First-principles data

Crystal  Symmetry  Method  Result
BaCu2As2  No. 139  r²SCAN  N(E) within ~0.2 eV of E_F 0.440 states/eV per atom
ordered In0.25Ga0.75Sb0.5P1.5  No. 115  GGA-PBEsol  volume 23.9 Å^3/atom
Li2Ga  No. 194  r²SCAN  N(E) within ~0.2 eV of E_F 0.316 states/eV per atom
cubic potassium niobate  -  GW (G0W0 from PBE)  theoretical minimum direct band gap 3.088 eV